Within r2SCAN+rVV10, Hf4As3Te2 (R3m) is found to have a formation energy from the elements of -1.11 eV/atom.

NiPdPt2S4 (Cmmm) was studied in r2SCAN+rVV10, where its formation energy from the elements equals -0.47 eV/atom.

Within r2SCAN+rVV10, Ca2ZrCl8 (P21/c) is found to have a formation energy from the elements of -2.47 eV/atom.

Within DFT-r2SCAN, BaFeO2F (Imma) is found to have a formation energy from the elements of -2.72 eV/atom.

Na2ZnCo2O5 (C2/m) was studied in DFT-r2SCAN, where its formation energy from the elements equals -1.56 eV/atom.

Na2WS4 (P-421c) was studied in DFT-PBE, where its formation energy from the elements equals -0.85 eV/atom.

Within r2SCAN+rVV10, LiLuSiSe4 (Pmn21) is found to have a formation energy from the elements of -1.10 eV/atom.

Within r2SCAN+U, Cs2MnFeCl6 (C2/m) is found to have a formation energy from the elements of -1.83 eV/atom.

SnGe5Te3 (P3m1) was studied in r2SCAN+rVV10, where its formation energy from the elements equals 0.09 eV/atom.

K4Li2Y3H10 (I4/mmm) was studied in DFT-PBE, where its formation energy from the elements equals -0.42 eV/atom.

Within DFT-r2SCAN, Ti2SnN (P63/mmc) is found to have a formation energy from the elements of -1.16 eV/atom.

Within PBE+U, Mn5O8(OH)2 (Cm) is found to have a formation energy from the elements of -1.68 eV/atom.

CaIn2AsP (P-3m1) was studied in r2SCAN+rVV10, where its formation energy from the elements equals -0.77 eV/atom.

Within DFT-r2SCAN, K2C3O7 (P21) is found to have a formation energy from the elements of -1.64 eV/atom.

FeI3 (P63/mcm) was studied in r2SCAN+rVV10, where its formation energy from the elements equals -0.25 eV/atom.

Within DFT-r2SCAN, Ba3CrO5 (I4/mcm) is found to have a formation energy from the elements of -2.79 eV/atom.